Simulation summary

With rev-vdW-DF2//r2SCAN+rVV10, we obtain for the reaction 1/2 H2(g) → H(surface) on initially bare Ag(111), after adsorbing 6.9 H per nm² (0.86 nm² cell) (remark: r2SCAN+rVV10 missed its lab check) a mean differential reaction energy over the range from zero to this coverage of 0.17 eV and a mean ΔE$_{rxn}$ from 4.6 nm⁻² up to this coverage of 0.17 eV.
Calculations on the reaction N(surface) + 3/2 F2(g) → 3 F(surface) + 1/2 N2(g) on GaN(0001) slab with F at three per four uppermost Ga atoms, after 3.8 N per nm² were each swapped for 3 F (A = 1.05 nm² per surface cell) with rev-vdW-DF2//r2SCAN+rVV10 (remark: not checked against measurements; a rebuilt layer, which a real surface needn't reach; the polar slab has an unscreened field) yield a mean differential reaction energy over the range from zero to this coverage of -9.51 eV.
With rev-vdW-DF2//r2SCAN+rVV10, we obtain for the reaction H(surface) + HCl(g) → Cl(surface) + H2(g) on Ge(100)-(2×1) passivated with one H per dimer atom, in which 6.3 H/nm² have been swapped for Cl (A = 1.28 nm² per surface cell) (remark: r2SCAN+rVV10 missed its lab check on metals) a mean differential reaction energy over the range from zero to this coverage of -0.65 eV and a mean ΔE$_{rxn}$ from 4.7 nm⁻² up to this coverage of -0.58 eV.
Calculations on the reaction N(surface) + 3 HF(g) → 3 F(surface) + NH3(g) on AlN(0001) slab with F at three per four uppermost Al atoms, after 3.0 N per nm² were each swapped for 3 F (A = 1.00 nm² per surface cell) with RPBE//r2SCAN+rVV10 (remark: not checked against measurements; a rebuilt layer, which a real surface needn't reach; the polar slab has an unscreened field) yield a mean differential reaction energy over the range from zero to this coverage of -3.54 eV and a mean ΔE$_{rxn}$ from 2.0 nm⁻² up to this coverage of -3.55 eV.
With rev-vdW-DF2//r2SCAN+rVV10, we obtain for the reaction O(surface) + F2(g) → 2 F(surface) + 1/2 O2(g) on (0001) surface of α-quartz SiO$_2$ at 9.7 F nm⁻², after substitution of 0.7 O nm⁻² by 2 F apiece (A = 1.44 nm² per surface cell) (remark: not checked against measurements) a mean differential reaction energy over the range from zero to this coverage of -3.64 eV.
Calculations on the reaction O(surface) + Br2(g) → 2 Br(surface) + 1/2 O2(g) on initially bare a-Al$_2$O$_3$ after replacement of 2.7 O/nm² with Br (2 Br per O replaced) (A = 1.11 nm² per surface cell) with r2SCAN+rVV10 (remark: not checked against measurements; a rebuilt layer, which a real surface needn't reach; one patch of a glass that a learned potential made) yield a mean differential reaction energy over the range from zero to this coverage of -0.01 eV.
With RPBE//r2SCAN+rVV10, we obtain for the reaction HF(g) → HF(surface, split or whole) on Y$_2$O$_3$(111) (bixbyite phase, fluorinated, 3.1 μ-F/nm²) + 1.0 adsorbed HF/nm² (A = 1.94 nm² per surface cell) (remark: not checked against measurements) a mean differential reaction energy over the range from zero to this coverage of -1.72 eV and a mean ΔE$_{rxn}$ from 0.5 nm⁻² up to this coverage of -1.96 eV.
With rev-vdW-DF2//r2SCAN+rVV10, we obtain for the reaction S(g) → S(surface) on initially clean Rh(100) after adsorption of 7.0 S atoms per nm² (A = 1.15 nm² per surface cell) (remark: r2SCAN+rVV10 missed its lab check; its electronic state is in doubt; r2SCAN+rVV10's magnetism here may be an artefact) a mean differential reaction energy over the range from zero to this coverage of -5.97 eV.
With RPBE//r2SCAN+rVV10, we obtain for the reaction O(surface) + H2S(g) → S(surface) + H2O(g) on initially bare tetragonal SrTiO3(001), SrO-ended, after replacing 0.8 O per nm² by S (A = 1.21 nm² per surface cell) (remark: not checked against measurements) a mean differential reaction energy over the range from zero to this coverage of -1.29 eV.
With RPBE//r2SCAN+rVV10, we obtain for the reaction O(surface) + H2S(g) → S(surface) + H2O(g) on initially bare MgO (100) (11.4 nm⁻² O → S) (A = 1.41 nm² per surface cell) (remark: not checked against measurements; a rebuilt layer, which a real surface needn't reach; the slab may be too thin) a mean differential reaction energy over the range from zero to this coverage of 0.59 eV and a mean ΔE$_{rxn}$ from 8.5 nm⁻² up to this coverage of 0.44 eV.
With rev-vdW-DF2//r2SCAN+rVV10, we obtain for the reaction O(surface) + F2(g) → 2 F(surface) + 1/2 O2(g) on clean rutile GeO$_2$(110) surface after O → 2 F exchange at 5.6 O sites per nm² (A = 1.07 nm² per surface cell) (remark: not checked against measurements; sensitive to the slab's thickness) a mean differential reaction energy over the range from zero to this coverage of -3.94 eV.
With RPBE//r2SCAN+rVV10, we obtain for the reaction HCl(g) → HCl(surface, split or whole) on amorphous HfO2 with 6.7 OH per nm², after adsorbing 1.7 HCl per nm² (1.20 nm² cell) (remark: not checked against measurements; a rebuilt layer, which a real surface needn't reach; one patch of a glass that a learned potential made) a mean differential reaction energy over the range from zero to this coverage of -1.12 eV and a mean ΔE$_{rxn}$ from 0.8 nm⁻² up to this coverage of -1.71 eV.
Calculations on the reaction H2S(g) → S(surface) + H2(g) on initially clean W(110) after adsorption of 4.7 S atoms per nm² (A = 0.85 nm² per surface cell) with rev-vdW-DF2//r2SCAN+rVV10 (remark: r2SCAN+rVV10 missed its lab check) yield a mean differential reaction energy over the range from zero to this coverage of -3.06 eV.
With r2SCAN+rVV10, we obtain for the reaction 1/2 N2(g) → N(surface) on initially clean Mo(211) after adsorption of 12.4 N atoms per nm² (A = 0.97 nm² per surface cell) (remark: this method missed its lab check; a rebuilt layer, which a real surface needn't reach; r2SCAN+rVV10's magnetism here may be an artefact) a mean differential reaction energy over the range from zero to this coverage of -1.59 eV and a mean ΔE$_{rxn}$ from 8.3 nm⁻² up to this coverage of -1.38 eV.
With r2SCAN+rVV10, we obtain for the reaction I(g) → I(surface) on initially clean Nb(110) after adsorption of 9.8 I atoms per nm² (A = 0.92 nm² per surface cell) (remark: this method missed its lab check; a rebuilt layer, which a real surface needn't reach) a mean differential reaction energy over the range from zero to this coverage of -3.24 eV.
With rev-vdW-DF2//r2SCAN+rVV10, we obtain for the reaction HF(g) → HF(surface, split or whole) on diamond(111), with one H on each top C atom, after adsorbing 1.1 HF per nm² (A = 0.88 nm² per surface cell) (remark: r2SCAN+rVV10 missed its lab check on metals; a rebuilt layer, which a real surface needn't reach; this coverage is unstable against its neighbours, or a lower structure was missed) a mean differential reaction energy over the range from zero to this coverage of 2.67 eV.
With r2SCAN+rVV10, we obtain for the reaction HF(g) → F(surface) + 1/2 H2(g) on F-covered Si(111) at 3.9 F atoms/nm², starting from the clean (2×2) reconstruction with adatoms and rest atoms (A = 1.53 nm² per surface cell) (remark: this method missed its lab check on metals) a mean differential reaction energy over the range from zero to this coverage of -2.03 eV.
With HSE06//r2SCAN+rVV10, we obtain for the reaction Cl(g) → Cl(surface) on In$_{0.5}$Ga$_{0.5}$As(110) surface carrying 2.7 adsorbed chlorine atoms per nm², with no adsorbates beforehand (A = 1.46 nm² per surface cell) (remark: r2SCAN+rVV10 missed its lab check on metals; a rebuilt layer, which a real surface needn't reach; the alloy is an ordered stand-in) a mean differential reaction energy over the range from zero to this coverage of -3.11 eV.
Calculations on the reaction O(surface) + 1/2 S2(g) → S(surface) + 1/2 O2(g) on rearranged form of bare monoclinic ZrO2(001), after replacing 8.4 O per nm² by S (A = 1.07 nm² per surface cell) with RPBE//r2SCAN+rVV10 (remark: not checked against measurements; a rebuilt layer, which a real surface needn't reach) yield a mean differential reaction energy over the range from zero to this coverage of 1.98 eV.
With rev-vdW-DF2//r2SCAN+rVV10, we obtain for the reaction 1/2 F2(g) → F(surface) on initially clean Au(100) after adsorption of 3.0 F atoms per nm² (A = 1.34 nm² per surface cell) (remark: r2SCAN+rVV10 missed its lab check) a mean differential reaction energy over the range from zero to this coverage of -2.00 eV and a mean ΔE$_{rxn}$ from 0.7 nm⁻² up to this coverage of -2.00 eV.
With HSE06//r2SCAN+rVV10, we obtain for the reaction O(surface) + Br2(g) → 2 Br(surface) + 1/2 O2(g) on initially bare m-WO$_3$(001) after substitution of 1.8 O/nm² by 2 Br per O removed (A = 1.08 nm² per surface cell) (remark: not checked against measurements) a mean differential reaction energy over the range from zero to this coverage of 1.35 eV.
With rev-vdW-DF2//r2SCAN+rVV10, we obtain for the reaction H2O(g) → O(surface) + H2(g) on InP(110) surface carrying 12.2 adsorbed oxygen atoms per nm², with no adsorbates beforehand (A = 1.47 nm² per surface cell) (remark: r2SCAN+rVV10 missed its lab check on metals; a rebuilt layer, which a real surface needn't reach) a mean differential reaction energy over the range from zero to this coverage of -0.55 eV.
Calculations on the reaction 1/2 Cl2(g) → Cl(surface) on initially clean Co(0001) after adsorption of 9.5 Cl atoms per nm² (A = 0.63 nm² per surface cell) with RPBE//r2SCAN+rVV10 (remark: r2SCAN+rVV10 missed its lab check) yield a mean differential reaction energy over the range from zero to this coverage of -1.39 eV and a mean ΔE$_{rxn}$ from 6.3 nm⁻² up to this coverage of -0.47 eV.
Calculations on the reaction F(g) → F(surface) on ZrN(100) surface carrying 2.4 adsorbed fluorine atoms per nm², with no adsorbates beforehand (A = 0.84 nm² per surface cell) with RPBE//r2SCAN+rVV10 (remark: not checked against measurements) yield a mean differential reaction energy over the range from zero to this coverage of -5.68 eV.